Computed values

Crystal & Symmetry & System & Method & Result \\
\hline
monoclinic indium tin sulfide In$_2$Sn$_3$S$_7$ & P2$_1$/m & - & HSE06 & lattice parameter along the a axis 11.48 Å; b-axis lattice constant 3.785 Å; c-axis lattice parameter 13.24 Å \\
rhombohedral Cu$_3$VS$_3$Te & R3m & As atom occupying a Te lattice site, 1 in every 4 substituted & r2SCAN & lattice parameter along the a axis 7.891 Å; c-axis lattice parameter 9.173 Å; ⟨d$_{NN}$⟩ (dopant site, 4-fold coordination) 2.389 Å; lattice volume change on a per-atom basis -1.037 % \\
L10 VRh & - & W atom occupying a vanadium lattice site, 1 in every 16 substituted & r2SCAN & lattice parameter along the a axis 2.716 Å; c-axis lattice parameter 3.657 Å; ⟨d$_{NN}$⟩ (dopant site, 12-fold coordination) 2.687 Å; lattice volume change on a per-atom basis 0.626 % \\
RbLiCrO4 & P63 & Hg substituting for Li, 1 in 6 & r2SCAN & lattice parameter along the a axis 5.476 Å; c-axis lattice parameter 9.092 Å; ⟨d$_{NN}$⟩ (dopant site, 4-fold coordination) 2.377 Å; lattice volume change on a per-atom basis 3.077 % \\